Calculated properties

| compound | symmetry | system | functional | remark | surface energy σ [J/m²] |
|---|---|---|---|---|---|
| Mn4Co3Ni(100) | No. 139 | 8.0 Å film | r²SCAN+rVV10 | doubtful: it includes the strain energy of another functional's geometry | 2.66 |
| CaIrNiP2(100) | No. 119 | 3.9 Å film | DFT-r2SCAN | - | 1.05 |
| RuRh3(100) | No. 139 | 3.8 Å film | DFT-HSE06 | doubtful: it includes the strain energy of another functional's geometry | 2.69 |
| PtPd4Bi(100) | No. 12 | 9.3 Å film | MS0 | doubtful: it includes the strain energy of another functional's geometry | 1.08 |